Computed values

Crystal	Case	Theory	Remark	Result
isolated neutral Br–Pb atom pair	state: lowest found, energy reference: free atoms	scalar-relativistic Hartree-Fock	not checked against measurements	interaction energy (0.8 Å apart) 661.5 eV; interaction energy (0.9 Å apart) 409.5 eV; interaction energy (1 Å apart) 258.0 eV
isolated neutral Li–Au atom pair	state: lowest found, energy reference: free atoms	scalar-relativistic PBE0	not checked against measurements	interaction energy (0.9 Å apart) 51.06 eV; interaction energy (1 Å apart) 32.17 eV; interaction energy (1.1 Å apart) 20.18 eV; interaction energy (1.2 Å apart) 12.47 eV; interaction energy (1.3 Å apart) 7.417 eV; interaction energy (1.4 Å apart) 4.041 eV
an isolated pair of neutral V and Pd atoms	lowest electronic state found, relative to the separate atoms	scalar-relativistic CCSD(T)	not checked against measurements	interaction energy (1.3 Å apart) 24.47 eV; interaction energy (1.4 Å apart) 13.84 eV; interaction energy (1.5 Å apart) 7.392 eV; interaction energy (1.6 Å apart) 3.529 eV
an isolated pair of neutral Mn and Pd atoms	lowest electronic state found, relative to the separate atoms	scalar-relativistic ωB97M-V	not checked against measurements	interaction energy (0.6 Å apart) 1011.6 eV; interaction energy (0.7 Å apart) 553.0 eV; interaction energy (0.8 Å apart) 317.5 eV; interaction energy (0.9 Å apart) 190.3 eV; interaction energy (1 Å apart) 117.2 eV; interaction energy (1.1 Å apart) 72.88 eV
an isolated pair of neutral B and Ge atoms	lowest electronic state found, relative to the separate atoms	scalar-relativistic r2SCAN	not checked against measurements	interaction energy (0.35 Å apart) 926.6 eV; interaction energy (0.4 Å apart) 670.9 eV; interaction energy (0.45 Å apart) 486.6 eV; interaction energy (0.5 Å apart) 354.1 eV; interaction energy (0.6 Å apart) 194.6 eV; interaction energy (0.7 Å apart) 113.8 eV
isolated neutral Na–Ba atom pair	state: lowest found, energy reference: free atoms	scalar-relativistic r2SCAN	not checked against measurements	interaction energy (1.1 Å apart) 74.81 eV; interaction energy (1.2 Å apart) 53.45 eV; interaction energy (1.3 Å apart) 38.96 eV; interaction energy (1.4 Å apart) 28.62 eV; interaction energy (1.5 Å apart) 21.06 eV; interaction energy (1.6 Å apart) 15.35 eV
isolated neutral N–Te atom pair	state: lowest found, energy reference: free atoms	scalar-relativistic CCSD(T)	not checked against measurements	interaction energy (1 Å apart) 67.07 eV; interaction energy (1.1 Å apart) 40.56 eV; interaction energy (1.2 Å apart) 23.16 eV; interaction energy (1.3 Å apart) 12.08 eV; interaction energy (1.4 Å apart) 5.245 eV; interaction energy (1.5 Å apart) 1.216 eV
isolated neutral Ni–Kr atom pair	state: lowest found, energy reference: free atoms	scalar-relativistic r2SCAN	not checked against measurements	interaction energy (0.25 Å apart) 10282.1 eV; interaction energy (0.3 Å apart) 6794.6 eV; interaction energy (0.35 Å apart) 4487.8 eV; interaction energy (0.4 Å apart) 3088.0 eV; interaction energy (0.45 Å apart) 2213.6 eV; interaction energy (0.5 Å apart) 1619.7 eV
isolated neutral Ba–Ta atom pair	state: lowest found, energy reference: free atoms	scalar-relativistic MP2	not checked against measurements; lacks spin-orbit coupling, which matters here	interaction energy (2.6 Å apart) -0.687 eV
isolated neutral Ga–Cs atom pair	state: lowest found, energy reference: free atoms	scalar-relativistic r2SCAN	not checked against measurements	interaction energy (1.3 Å apart) 58.36 eV; interaction energy (1.4 Å apart) 40.55 eV; interaction energy (1.5 Å apart) 28.29 eV; interaction energy (1.6 Å apart) 19.78 eV; interaction energy (1.8 Å apart) 9.671 eV; interaction energy (2 Å apart) 4.599 eV
isolated neutral Li–Hf atom pair	state: lowest found, energy reference: free atoms	scalar-relativistic CCSD(T)	not checked against measurements	interaction energy (0.125 Å apart) 9115.2 eV; interaction energy (0.15 Å apart) 6515.7 eV; interaction energy (0.2 Å apart) 3605.5 eV; interaction energy (0.25 Å apart) 2177.1 eV; interaction energy (0.3 Å apart) 1413.2 eV; interaction energy (0.35 Å apart) 964.2 eV
isolated neutral Y–Lu atom pair	state: lowest found, energy reference: free atoms	scalar-relativistic LDA	not checked against measurements	interaction energy (0.8 Å apart) 560.5 eV; interaction energy (0.9 Å apart) 343.7 eV; interaction energy (1 Å apart) 213.5 eV; interaction energy (1.1 Å apart) 134.9 eV; interaction energy (1.2 Å apart) 87.07 eV; interaction energy (1.3 Å apart) 56.11 eV